DFT results

1. freestanding (001)-oriented tetragonal HfO<sub>2</sub> (P42/nmc) thin film with a thickness of 6 cation layers, indexed in a 3.6 × 3.6 × 5.2 Å basis, double-sided H<sub>2</sub>O adsorption, 4 per side per 25 Å² cell: one-shot HSE06 on r²SCAN+rVV10 orbitals and geometries (remark: this method missed its lab check; it may have no barrier to the lower form; some molecules are loosely bound and turn easily; sensitive to the arrangement of H; only metastable; the k-mesh can miss a band edge) ionization energy from the bulk VBM averaged over both surfaces 8.25 eV